Computed values

amorphous InGaZnO4 (cooled at 3 K/ps), O atom (bonded to 1 In and 2 Ga at 1.82 to 2.22 Å), defect-free, quenched sample 8; LAK on r2SCAN geometries (remark: such values missed their lab check; a learned potential made the glass); ¹⁷O quadrupole coupling C_Q (eQV_zz/h) 4.57 MHz
amorphous InZnO_x (In/Zn = 1/3), O atom (bonded to 2 In and 2 Zn; 3.56 Å from the defect) at interstitial H (charge +1; as a hydroxyl; nearest metals Zn at 2.1 Å, Zn at 2.4 Å, In at 2.6 Å, In at 2.7 Å and Zn at 2.7 Å); HSE06 on r2SCAN geometries (remark: such values missed their lab check; a learned potential made the glass; includes a lasting rearrangement of the glass); ¹⁷O quadrupole coupling C_Q (eQV_zz/h) 3.26 MHz
In-Ga-Zn oxide (amorphous, 10:1:1 metal atomic ratio), O atom (bonded to 4 In at 2.17 to 2.30 Å), quenched structure 4, no defects; DFT (r2SCAN) (remark: such values missed their lab check; a learned potential made the glass); ¹⁷O quadrupole coupling C_Q (eQV_zz/h) 2.24 MHz; quadrupolar asymmetry 0.73
amorphous Ga<sub>2</sub>O<sub>3</sub>, O atom (bonded to 3 Ga; 3.93 Å from the defect) at interstitial H (charge +1; as a hydroxyl; nearest metals Ga at 2.3 Å, Ga at 2.4 Å, Ga at 2.4 Å, Ga at 2.8 Å and Ga at 3.0 Å); DFT (r2SCAN) (remark: such values missed their lab check; a learned potential made the glass); ¹⁷O quadrupole coupling C_Q (eQV_zz/h) 6.80 MHz; quadrupolar asymmetry 0.17
amorphous GaZnO_x (Ga/Zn = 1/2), O atom (of a hydroxyl; neighbours Ga at 1.88 Å (which has 4 O), Zn at 1.99 Å (4 O); H at 0.989 Å; 0.99 Å from the defect) at interstitial H (charge +1; as a hydroxyl; nearest metals Ga at 2.4 Å, Zn at 2.4 Å, Zn at 2.4 Å, Zn at 2.7 Å and Zn at 2.9 Å); LAK on r2SCAN geometries (remark: such values missed their lab check; a learned potential made the glass; includes a lasting rearrangement of the glass; the sign means little, as η is near 1); ¹⁷O quadrupole coupling C_Q (eQV_zz/h) 5.45 MHz; quadrupolar asymmetry 0.92
amorphous InZnO_x (In/Zn = 1/1), O atom (bonded to 3 In and 1 Zn at 2.05 to 2.28 Å), quenched structure 4, no defects; LAK on r2SCAN geometries (remark: such values missed their lab check; a learned potential made the glass); ¹⁷O quadrupole coupling C_Q (eQV_zz/h) -1.28 MHz
In-Ga-Zn oxide (amorphous, 1:1:2 metal atomic ratio), O atom (bonded to 2 Ga and 1 Zn; 2.78 Å from the defect) at interstitial H (charge +1; as a hydroxyl; nearest metals Ga at 2.4 Å, Zn at 2.5 Å, Ga at 3.2 Å, In at 3.3 Å and In at 3.6 Å); HSE06 on r2SCAN geometries (remark: such values missed their lab check; a learned potential made the glass); ¹⁷O quadrupole coupling C_Q (eQV_zz/h) -4.78 MHz
In-Ga-Zn oxide (amorphous, 4:2:3 metal atomic ratio), O atom (bonded to 1 In and 2 Zn; 3.69 Å from the defect) at an O vacancy holding one H (charge -1; as H on metal; the missing O was bonded to 3 In; nearest metals In at 1.7 Å, In at 2.1 Å, In at 2.3 Å, Ga at 3.0 Å and Zn at 3.1 Å); HSE06 on r2SCAN geometries (remark: such values missed their lab check; a learned potential made the glass; it may ionize in a larger cell; metals trap two of the electrons, and in HSE06 such forms are almost never as stable as charge +1); ¹⁷O quadrupole coupling C_Q (eQV_zz/h) 4.95 MHz
In-Ga-Zn oxide (amorphous, 2:2:1 metal atomic ratio), O atom (bonded to 2 In and 1 Ga; 1.87 Å from the defect) at interstitial H (charge -1; as a hydroxyl; nearest metals Ga at 2.6 Å, In at 2.6 Å, Ga at 2.6 Å, In at 2.7 Å and Ga at 3.1 Å); LAK on r2SCAN geometries (remark: such values missed their lab check; a learned potential made the glass; it may ionize in a larger cell; metals trap two of the electrons, and in HSE06 such forms are almost never as stable as charge +1); ¹⁷O quadrupole coupling C_Q (eQV_zz/h) 3.48 MHz
amorphous In-Ga-Zn oxide (In:Ga:Zn = 4:1:1), O atom (bonded to 2 In and 1 Ga at 1.81 to 2.20 Å), defect-free, quenched sample 3; DFT (r2SCAN) (remark: such values missed their lab check; a learned potential made the glass); ¹⁷O quadrupole coupling C_Q (eQV_zz/h) -3.54 MHz; quadrupolar asymmetry 0.68
amorphous In-Ga-Zn oxide (In:Ga:Zn = 3:1:1), O atom (bonded to 2 In and 2 Zn at 1.95 to 2.13 Å), defect-free, quenched sample 1; DFT (r2SCAN) (remark: such values missed their lab check; a learned potential made the glass; the sign means little, as η is near 1); ¹⁷O quadrupole coupling C_Q (eQV_zz/h) 3.03 MHz; quadrupolar asymmetry 0.93
In-Ga-Zn oxide (amorphous, 1:3:6 metal atomic ratio), O atom (bonded to 1 Ga and 2 Zn; 2.71 Å from the defect) at interstitial H (charge -1; as H on metal; nearest metals Ga at 1.6 Å, Ga at 2.3 Å, Zn at 2.6 Å, Zn at 3.1 Å and Zn at 3.3 Å); HSE06 on r2SCAN geometries (remark: such values missed their lab check; a learned potential made the glass; usually not the lowest form at this charge); ¹⁷O quadrupole coupling C_Q (eQV_zz/h) 4.70 MHz
amorphous In-Zn oxide (In:Zn = 2:1), O atom (bonded to 3 In; 3.10 Å from the defect) at an O vacancy holding one H (charge -1; as H on metal; the missing O was bonded to 3 In and 1 Zn; nearest metals In at 1.8 Å, In at 2.0 Å, Zn at 2.1 Å, In at 3.2 Å and In at 3.4 Å); DFT (r2SCAN) (remark: such values missed their lab check; a learned potential made the glass; it may ionize in a larger cell; metals trap two of the electrons, and in HSE06 such forms are almost never as stable as charge +1; includes a lasting rearrangement of the glass); ¹⁷O quadrupole coupling C_Q (eQV_zz/h) 5.35 MHz; quadrupolar asymmetry 0.21
amorphous In-Ga-Zn oxide (In:Ga:Zn = 2:1:2), O atom (bonded to 3 In and 1 Zn at 1.93 to 2.34 Å), defect-free, quenched sample 4; HSE06 on r2SCAN geometries (remark: such values missed their lab check; a learned potential made the glass); ¹⁷O quadrupole coupling C_Q (eQV_zz/h) -1.29 MHz
amorphous InGaO_x (In/Ga = 1/1), O atom (bonded to 1 In and 2 Ga; 2.62 Å from the defect) at an O vacancy (charge 0; the missing O was bonded to 3 Ga; nearest metals Ga at 1.5 Å, Ga at 1.7 Å, Ga at 2.5 Å, In at 3.0 Å and Ga at 3.3 Å); DFT (r2SCAN) (remark: such values missed their lab check; a learned potential made the glass); ¹⁷O quadrupole coupling C_Q (eQV_zz/h) 4.48 MHz; quadrupolar asymmetry 0.31
In-Ga-Zn oxide (amorphous, 1:1:4 metal atomic ratio), O atom (bonded to 1 In, 1 Ga and 2 Zn; 2.87 Å from the defect) at interstitial H (charge +1; as a hydroxyl; nearest metals Ga at 2.5 Å, Zn at 2.5 Å, Zn at 2.6 Å, Zn at 2.7 Å and In at 2.8 Å); DFT (r2SCAN) (remark: such values missed their lab check; a learned potential made the glass); ¹⁷O quadrupole coupling C_Q (eQV_zz/h) 2.05 MHz; quadrupolar asymmetry 0.61
In-Ga-Zn oxide (amorphous, 5:1:3 metal atomic ratio), O atom (bonded to 2 In, 1 Ga and 1 Zn; 2.93 Å from the defect) at interstitial H (charge -1; as a hydroxyl; nearest metals Zn at 2.3 Å, Zn at 2.6 Å, Zn at 2.6 Å, In at 2.7 Å and Ga at 3.0 Å); DFT (r2SCAN) (remark: such values missed their lab check; a learned potential made the glass; it may ionize in a larger cell; metals trap two of the electrons, and in HSE06 such forms are almost never as stable as charge +1; the sign means little, as η is near 1); ¹⁷O quadrupole coupling C_Q (eQV_zz/h) 1.60 MHz; quadrupolar asymmetry 0.97
In-Ga-Zn oxide (amorphous, 1:3:2 metal atomic ratio), O atom (bonded to 3 Ga at 1.86 Å), quenched structure 1, no defects; r2SCAN with semicore states (remark: such values missed their lab check; a learned potential made the glass); ¹⁷O quadrupole coupling C_Q (eQV_zz/h) 5.89 MHz
In-Ga-Zn oxide (amorphous, 2:1:1 metal atomic ratio), O atom (bonded to 2 In and 1 Ga; 3.57 Å from the defect) at an O vacancy (charge +2; the missing O was bonded to 2 In and 1 Zn; nearest metals In at 2.5 Å, In at 2.5 Å, Zn at 2.6 Å, Ga at 2.7 Å and Ga at 3.4 Å); DFT (r2SCAN) (remark: such values missed their lab check; a learned potential made the glass); ¹⁷O quadrupole coupling C_Q (eQV_zz/h) 4.00 MHz; quadrupolar asymmetry 0.18
In-Ga-Zn oxide (amorphous, 3:2:1 metal atomic ratio), O atom (bonded to 3 In; 2.91 Å from the defect) at an O vacancy (charge +2; the missing O was bonded to 2 In and 1 Ga; nearest metals In at 2.2 Å, Ga at 2.3 Å, In at 2.6 Å, In at 3.0 Å and Ga at 3.4 Å); LAK on r2SCAN geometries (remark: such values missed their lab check; a learned potential made the glass); ¹⁷O quadrupole coupling C_Q (eQV_zz/h) 4.19 MHz
amorphous In-Ga oxide (In:Ga = 1:2), O atom (bonded to 2 In and 1 Ga; 3.75 Å from the defect) at an O vacancy holding two H (charge +2; as one H on metal and a hydroxyl; the missing O was bonded to 1 In and 2 Ga; nearest metals Ga at 1.8 Å, In at 2.1 Å, Ga at 2.2 Å, In at 3.3 Å and Ga at 3.6 Å); DFT (r2SCAN) (remark: such values missed their lab check; a learned potential made the glass; the structure isn't a minimum in HSE06); ¹⁷O quadrupole coupling C_Q (eQV_zz/h) 5.01 MHz; quadrupolar asymmetry 0.72
amorphous InGaO_x (In/Ga = 3/1), O atom (bonded to 2 In and 1 Ga; 3.33 Å from the defect) at an O vacancy (charge 0; the missing O was bonded to 2 In and 2 Ga; nearest metals Ga at 1.8 Å, In at 1.9 Å, Ga at 2.2 Å, In at 2.7 Å and Ga at 3.3 Å); DFT (r2SCAN) (remark: such values missed their lab check; a learned potential made the glass; it may ionize in a larger cell); ¹⁷O quadrupole coupling C_Q (eQV_zz/h) 5.91 MHz; quadrupolar asymmetry 0.51
amorphous In-Ga-Zn oxide (In:Ga:Zn = 1:2:1), O atom (bonded to 1 In and 2 Ga; to 1 In and 3 Ga without the defect; 3.58 Å from the defect) at interstitial H (charge -1; as a hydroxyl; nearest metals In at 2.6 Å, Ga at 2.6 Å, In at 2.6 Å, Ga at 2.9 Å and Ga at 3.3 Å); DFT (r2SCAN) (remark: such values missed their lab check; a learned potential made the glass; metals trap two of the electrons, and in HSE06 such forms are almost never as stable as charge +1; includes a lasting rearrangement of the glass; the sign means little, as η is near 1); ¹⁷O quadrupole coupling C_Q (eQV_zz/h) -4.94 MHz; quadrupolar asymmetry 0.92